Calculated properties

According to rVV10, LiInAu2B4C4 (space group P-3m1) (2 + 2 superlattice) has a density of 7.103 g/cm^3, an average distance from each atom to its closest neighbor of 1.951 Å, a lattice parameter along the a axis of 2.765 Å, a unit cell dimension c of 42.85 Å, an average bond length from Li to its 12 closest atoms of 2.362 Å and an average bond length from In to its 12 closest atoms of 2.942 Å.
According to DFT-PBEsol, MgInNb6 (space group P-4m2) (2 + 2 superlattice) has a density of 8.058 g/cm^3, an average distance from each atom to its closest neighbor of 2.660 Å, a lattice parameter along the a axis of 5.254 Å, a unit cell dimension c of 10.40 Å, an average bond length from Mg to its 12 closest atoms of 2.915 Å and an average bond length from In to its 12 closest atoms of 2.939 Å.
According to DFT-PBE, Ga2AsP (space group P2/m) (1 + 1 superlattice) has a density of 4.524 g/cm^3, an average distance from each atom to its closest neighbor of 2.389 Å, a lattice parameter along the a axis of 6.891 Å, a length of lattice vector b of 3.979 Å, a unit cell dimension c of 6.959 Å and a β (conventional cell) of 109.3 degrees.
According to DFT-PBEsol, CdSnNP (space group P3m1) has a density of 5.776 g/cm^3, an average distance from each atom to its closest neighbor of 2.302 Å, a lattice parameter along the a axis of 3.742 Å, a unit cell dimension c of 6.546 Å and an average distance from Cd to the nearest atom of 2.255 Å.